crystal, case, functional, remark, molecular adsorption energy (negative if bound) [eV]
amorphous SiO2 surface with an OH density of 4.1 nm⁻², "bis(cyclopentadienyl)dimethylhafnium adsorbed on a full inhibitor layer of acetic acid (bound by AcOH + OH* → C2H3O2* + H2O; 3.4 per nm²), 1.45 nm² cell", rev-vdW-DF2//r²SCAN+rVV10, not checked against measurements; one patch of a glass that a learned potential made; the slab has a lower form, -0.69